* third transition state in the aqueous cleavage of the Si-H bond of Si(GeH3)F2-H (a cluster model of SiGe) by HF2⁻, 3 further explicit waters, etchant at 1 mol/L, associative path; at this point: Si-H breaks and H transfer: ωB97M-V/SMD//B3LYP-D4 Si(central)–H(leaving) Wiberg index 0.39, IAO-derived charge of the silicon center 1.62 e, IAO-derived partial atomic charge on the H being displaced -0.27 e
* hydroxylated α-cristobalite SiO$_{2}$(101) with 4.9 single silanols per nm², reaction O-Si(OEt)3* + H2O → O-Si(OH)(OEt)2* + EtOH (co-reactant's ligand exchange; following O-H* + Si(OEt)4 → O-Si(OEt)3* + EtOH; the grafted Si is bonded to one O of the surface), 1.63 nm² surface cell: r²SCAN+rVV10 (remark: not checked against measurements) adsorption energy before reaction (negative if bound) -0.75 eV, reaction energy from separated reactants to separated products 0.25 eV, best-site reaction energy including product desorption, from separated reactants to separated products (best of the sites found) 0.11 eV, energy of the adsorbed products relative to the separated reactants, before desorption -0.13 eV, desorption energy of the gaseous product 0.38 eV
* SnO$_{2}$ (P42/mnm) doped on the Sn site at an atomic ratio W/(W + Sn) = 2.08% (5.7×10²⁰ cm⁻³), regularly spaced neutral dopants, constrained to the pristine r2SCAN cell, no SO coupling: TASK on r²SCAN geometries (remark: not checked against measurements; one dopant per cell can't show mixed charge states; dopant states pin the Fermi level, so the carrier count is an estimate) number of free electrons per dopant atom 0.79
* ordered In$_{0.125}$Al$_{0.875}$N (Cm), substitutional Ni on the In site, chemically ordered alloy: r2SCAN m$_{loc}$(Ni), q = 0, PAW-sphere projection 1.78 μ_B, m$_{loc}$(Ni), q = -1, PAW-sphere projection 1.55 μ_B
* SiCl$_{3}$ + CH$_{3}$Cl abstraction channel of the gas-phase SiCl$_{4}$ + CH$_{3}$ reaction: transition-state theory with Eckart tunneling on r²SCAN-D4//ωB97X-D3(BJ) log₁₀ of the second-order rate constant (cm³ molecule⁻¹ s⁻¹) in the infinite-pressure limit at 100 °C -27.7, log₁₀ of the second-order rate constant (cm³ molecule⁻¹ s⁻¹) in the infinite-pressure limit at 200 °C -24.4, log₁₀ of the second-order rate constant (cm³ molecule⁻¹ s⁻¹) in the infinite-pressure limit at 300 °C -22.3, log₁₀ of the second-order rate constant (cm³ molecule⁻¹ s⁻¹) in the infinite-pressure limit at 400 °C -20.7
* substrate-free Hf$_{0.5}$Zr$_{0.5}$O$_{2}$ film 4 cation layers thick, cut parallel to the (110) plane of the tetragonal P42/nmc crystal, indexed on a 3.6 × 3.6 × 5.2 Å cell, Hf and Zr in alternate planes, in-plane lattice relaxed, with areas as cut, bare, held to its symmetry: one-shot HSE06 on r²SCAN+rVV10 orbitals and geometries (remark: this method missed its lab check; keeps its phase only while its symmetry is held; the k-mesh can miss a band edge) ionisation potential from the bulk valence band maximum averaged over the two faces 9.08 eV
* reaction Pt(CH3C(O)CHC(CH2)O)* → Pt* + CH3C(O)CHC(CH2)O* on Si-terminated PtSi(011) (axes b < a < c): harmonic transition-state theory on RPBE//rev-vdW-DF2 log10(k$_{f}$/s⁻¹) at 200 °C 9.0, log10(k$_{f}$/s⁻¹) at 300 °C 9.6, log10(k$_{f}$/s⁻¹) at 400 °C 10.0, log10 k$_{b}$ (s⁻¹ per site, unit coverages) at 300 °C 10.7
* Zr solute at the Σ17 (530)[001] symmetrical tilt GB in bcc Mo, on a Mo site at a distance of 2.6 Å from the grain boundary plane, 1 solute atom per 0.87 nm² of boundary: r2SCAN (remark: this method missed its lab check) E$_{seg}$ vs. substitutional solute in bulk Mo (E$_{seg}$ < 0: segregation favored) 0.17 eV
* the gas-phase dissociative ionization e⁻ + BF3(NCMe) → BF3 + MeCN⁺ + 2 e⁻, NCMe: acetonitrile: ωB97M-V//ωB97X-D3(BJ) (remark: not checked against measurements) 0 K thermochemical limit for the reaction 12.17 eV
* D023 Pd$_{3}$In, r2SCAN-relaxed structure: PBEsol resistivity–mean free path product for transport along a, constant-λ approximation 30.9 ×10⁻¹⁶ Ω m², (ρ₀λ)_c, constant mean free path 39.6 ×10⁻¹⁶ Ω m², ρ$_{0λ}$ from the directionally averaged conductivity in the constant-mean-free-path approximation 33.4 ×10⁻¹⁶ Ω m²
* N on O's site in amorphous In-Zn oxide (In:Zn = 1:1), at an O site originally bonded to Zn at 1.87 Å, Zn at 1.95 Å, In at 2.03 Å: r2SCAN (remark: a learned potential made the glass; not checked against measurements, and a related check on crystals missed; one site in one model) (1+/1-) level relative to the valence band maximum 0.71 eV
* a bilayer of PtSSe (S-Pt-Se from the bottom) on H-MoTe2 in AbA CaB stacking, sites lettered from the bottom, anions in capitals, strained to a common lattice: HSE06 on r²SCAN+rVV10 geometries (remark: not checked against measurements) calculated E$_{gap}$ 0.8 eV
* bare Si(100) p(2×2) surface with tilted dimers, Cl atom (in Cl2MoO; bonded to Mo; Cl-Mo 2.23 Å) of reacted MoOCl4 (split into Cl2MoO (on Si) and 2 × Cl (on Si)), adsorbed at an areal density of 0.85/nm²: PBEsol ΔSCF on r²SCAN+rVV10 geometries (remark: not checked against measurements; other products may be lower; less sure, as electrons probably drifted into a level that the hole pulls down) ΔE$_{B}$(Cl 2p3/2) relative to Mo-bonded Cl in MoOCl$_{4}$ gas -1.84 eV
* gas-phase reaction Bi(NH2)3 → Bi(NH2)2 + NH2: a collision-limit estimate on PBE0-D3(BJ) (remark: not checked against measurements) log10 of an upper bound on the high-pressure rate constant in s⁻¹ at 200 °C -7.7, log10 of an upper bound on the high-pressure rate constant in s⁻¹ at 300 °C -3.2, log10 of an upper bound on the high-pressure rate constant in s⁻¹ at 400 °C 0.0
* the reaction CH3NC(CH3)NCHO* + O* → CH3NC(CH3)NCO* + OH* on Cu(111): rev-vdW-DF2 (remark: not checked against measurements) energy of reaction with all species adsorbed separately 0.17 eV
* W_Ga accompanied by added H near the interface of an a-SiO$_{2}$ layer on a-InGaZnO$_{4}$ (model #2), in the amorphous InGaZnO$_{4}$, 6.8 Å away from interface 1: r2SCAN (remark: one site in one model; shallow levels aren't counted; includes a wider rearrangement of the stack) q for E$_{VBM}$ ≤ E$_{F}$ ≤ E$_{CBM}$ in a-InGaZnO$_{4}$ 4 e